crystal & space group & system & theory & remark & result \\
\hline
tetragonal cobalt hafnium silicide Co$_{2}$HfSi$_{2}$ & I4/mmm & In-for-Hf substitution, 1 out of 5 & r²SCAN+SOC & - & DOS near E$_{F}$ (about ±0.4 eV) 0.494 states/eV per atom \\
CsSnBi & P63mc & (11-20) surface, 9.2 Å film & PET-OMat-S (machine-learned potential) & - & specific surface energy 0.25 J m⁻² \\
cubic cobalt silver selenide Co$_{4}$AgSe$_{8}$(0 0 1) & F$\bar{4}$3m & t$_{film}$ = 14.9 Å & r²SCAN+rVV10 & - & workfunction 5.50 eV \\
Ta2Si & Pnma & (100) surface, 16.8 Å film & DFT-LDA & - & workfunction 4.00 eV \\
tetragonal intermetallic La$_{4}$AgAl(1 1 0) & P4/mmm & t$_{film}$ = 10.9 Å & vdW-DF3-opt2 & - & DOS near E$_{F}$ (about ±0.2 eV) 1.385 states/eV per atom \\
hexagonal intermetallic Ca$_{2}$Ag & P$\bar{6}$2m & - & GGA-PBEsol & - & V/N 29.4 A^3/atom \\
tetragonal intermetallic ZrPd$_{6}$Bi & P4/mmm & Cd-for-Bi substitution, 1 out of 4 & vdW-DF2 & doubtful: it includes the strain energy of another functional's geometry & ΔE$_{sub}$ -1.25 eV \\
NbB2 & P-3m1 & Ge substituting for Nb, 1 in 18 & r²SCAN+D3(BJ) & - & DOS near E$_{F}$ (about ±0.4 eV) 0.309 states/eV per atom \\
hexagonal intermetallic SrCd$_{6}$Zn$_{4}$ & P$\bar{6}$m2 & - & PET-OMat-S (machine-learned potential) & - & V/N 22.0 A^3/atom \\
monoclinic strontium chromium niobium oxide Sr$_{2}$CrNbO$_{6}$ & C2/m & N-for-O substitution (5-fold site), 1 out of 18 & HSE & not the ground state; doubtful: it includes the strain energy of another functional's geometry & ΔE$_{sub}$ 4.99 eV \\
tetragonal HI$_{2}$K & I4/mcm & - & GGA-PBEsol & - & static dielectric constant ε$_{0}$ 8.9 \\
triclinic O$_{14}$S$_{2}$Te$_{2}$Yb$_{2}$Zn & P$\bar{1}$ & Y-for-Yb substitution, 1 out of 4 & r²SCAN & doubtful; 4f levels left out & computed max. energy gap near E$_{F}$ 4.635 eV \\
KNa2ScBr6 & R3 & neutral Br vacancy (next to 1 Sc), 40-atom cell, from the pure elements & PET-OMat-S+D3(BJ) (machine-learned potential) & - & formation enthalpy 3.14 eV \\
intermetallic Mg$_{4}$ZnGa & - & film, in (110) orientation,, t ≈ 12 Å, outermost Ga atoms replaced with In & GGA-PBEsol & doubtful & DOS near E$_{F}$ (about ±0.2 eV) 0.467 states/eV per atom \\
rhombohedral intermetallic Fe$_{7}$Rh & R$\bar{3}$m & neutral Rh-site vacancy, 32-atom simulation cell & r²SCAN & - & mean radial displacement of the defect's first coordination shell (positive outward) -0.062 Å; max. displacement of host atoms 0.148 Å \\
orthorhombic intermetallic Pu$_{2}$Pt & Pnma & - & GGA-PBEsol & - & longitudinal sound speed in the polycrystalline material 2.428 km/s; transverse elastic wave velocity in the polycrystal 0.878 km/s; θ$_{D}$ from elastic constants 104.3 K \\
LiCN4H2O & P-1 & sheet, 1 layer & r²SCAN+D4 & - & conduction band minimum below the vacuum level 1.35 eV \\
tetragonal potassium lithium zinc telluride KLiZnTe$_{2}$ & I$\bar{4}$m2 & - & r²SCAN & - & formation enthalpy -1.01 eV/atom \\
monoclinic Ge$_{4}$SiSn & Cm & - & GGA-PBEsol & - & wavenumber of the lowest-lying optical phonon at the Brillouin zone centre (negative if imaginary) 58.12 cm^-1 \\
tetragonal intermetallic TaW$_{3}$Mo$_{2}$ & P4/mmm & - & MACE-MPA-0 (machine-learned potential) & - & V/N 16.2 A^3/atom \\
rhombohedral HfS$_{3}$Se$_{3}$Zr$_{2}$ & R3 & ultrathin sheet, 2L & rVV10 & doubtful & ionization energy 5.97 eV \\
Cs2PoI6 & Fm-3m & Bi substituting for Po, 1 in 4 & GGA-PBEsol & - & ΔE$_{sub}$ 0.07 eV \\
tetragonal intermetallic Ba$_{4}$ZnAl & P4/mmm & neutral antisite Al on the Zn sublattice, 24-atom simulation cell & r²SCAN+rVV10+SOC & - & DOS near E$_{F}$ (about ±0.4 eV) 0.850 states/eV per atom \\
cubic tantalum gallium nitride Ta$_{3}$Ga$_{2}$N & P4$_{1}$32 & - & r²SCAN+rVV10 & - & DOS near E$_{F}$ (about ±0.4 eV) 0.375 states/eV per atom \\